{"compound": "gaseous Rh(OAc)2", "system": "name: bis(acetato)rhodium", "method": "G0W0@ωB97X-D3(BJ)//ωB97X-D3(BJ)", "remark": "not checked against measurements", "binding energy of occupied level 13 counted down from the HOMO, degenerate levels counted once [eV]": 16.2, "binding energy of occupied level 14 counted down from the HOMO, degenerate levels counted once [eV]": 16.3, "binding energy of occupied level 15 counted down from the HOMO, degenerate levels counted once [eV]": 16.6, "binding energy of occupied level 16 counted down from the HOMO, degenerate levels counted once [eV]": 16.8, "binding energy of occupied level 17 counted down from the HOMO, degenerate levels counted once [eV]": 18.5, "binding energy of occupied level 18 counted down from the HOMO, degenerate levels counted once [eV]": 24.4}
{"compound": "gaseous TaCl4(NSi2H6)", "system": "name: tetrachloro(disilylamido)tantalum", "method": "G0W0@ωB97X-D3(BJ)//ωB97X-D3(BJ)", "remark": "not checked against measurements", "binding energy of occupied level 13 counted down from the HOMO, degenerate levels counted once [eV]": 14.4, "binding energy of occupied level 14 counted down from the HOMO, degenerate levels counted once [eV]": 14.5, "binding energy of occupied level 15 counted down from the HOMO, degenerate levels counted once [eV]": 15.0, "binding energy of occupied level 16 counted down from the HOMO, degenerate levels counted once [eV]": 18.1, "binding energy of occupied level 17 counted down from the HOMO, degenerate levels counted once [eV]": 19.1, "binding energy of occupied level 18 counted down from the HOMO, degenerate levels counted once [eV]": 24.6}
{"compound": "gaseous MoCl2(PMe3)2", "system": "name: dichlorobis(trimethylphosphine)molybdenum", "method": "G0W0@ωB97X-D3(BJ)//ωB97X-D3(BJ)", "remark": "not checked against measurements; a ground state's spin is unsure", "binding energy of occupied level 13 counted down from the HOMO, degenerate levels counted once [eV]": 10.9, "binding energy of occupied level 14 counted down from the HOMO, degenerate levels counted once [eV]": 11.5, "binding energy of occupied level 15 counted down from the HOMO, degenerate levels counted once [eV]": 11.8, "binding energy of occupied level 16 counted down from the HOMO, degenerate levels counted once [eV]": 12.2, "binding energy of occupied level 17 counted down from the HOMO, degenerate levels counted once [eV]": 14.0, "binding energy of occupied level 18 counted down from the HOMO, degenerate levels counted once [eV]": 14.5}
{"compound": "gaseous Ni(CO)3(SMe2)", "system": "name: tricarbonyl(dimethyl sulfide)nickel", "method": "G0W0@ωB97X-D3(BJ)//ωB97X-D3(BJ)", "remark": "not checked against measurements", "binding energy of occupied level 13 counted down from the HOMO, degenerate levels counted once [eV]": 15.7, "binding energy of occupied level 14 counted down from the HOMO, degenerate levels counted once [eV]": 15.9, "binding energy of occupied level 15 counted down from the HOMO, degenerate levels counted once [eV]": 16.2, "binding energy of occupied level 16 counted down from the HOMO, degenerate levels counted once [eV]": 18.6, "binding energy of occupied level 17 counted down from the HOMO, degenerate levels counted once [eV]": 18.8, "binding energy of occupied level 18 counted down from the HOMO, degenerate levels counted once [eV]": 20.3}
{"compound": "gaseous Hf(OtBu)2", "system": "name: bis(tert-butoxo)hafnium", "method": "G0W0@ωB97X-D3(BJ)//ωB97X-D3(BJ)", "remark": "not checked against measurements", "binding energy of occupied level 13 counted down from the HOMO, degenerate levels counted once [eV]": 18.7, "binding energy of occupied level 14 counted down from the HOMO, degenerate levels counted once [eV]": 22.5, "binding energy of occupied level 15 counted down from the HOMO, degenerate levels counted once [eV]": 24.8, "binding energy of occupied level 16 counted down from the HOMO, degenerate levels counted once [eV]": 30.0}
{"compound": "gaseous SiH2(SiMe3)", "system": "name: dihydrido(trimethylsilyl)silicon", "method": "G0W0@ωB97X-D3(BJ)//ωB97X-D3(BJ)", "remark": "not checked against measurements", "binding energy of occupied level 13 counted down from the HOMO, degenerate levels counted once [eV]": 23.1}
{"compound": "gaseous HfCp2Me", "system": "name: bis(cyclopentadienyl)(methyl)hafnium", "method": "G0W0@ωB97X-D3(BJ)//ωB97X-D3(BJ)", "remark": "not checked against measurements", "binding energy of occupied level 13 counted down from the HOMO, degenerate levels counted once [eV]": 20.5, "binding energy of occupied level 14 counted down from the HOMO, degenerate levels counted once [eV]": 22.5, "binding energy of occupied level 15 counted down from the HOMO, degenerate levels counted once [eV]": 26.9, "binding energy of occupied level 16 counted down from the HOMO, degenerate levels counted once [eV]": 38.8, "binding energy of occupied level 17 counted down from the HOMO, degenerate levels counted once [eV]": 39.1}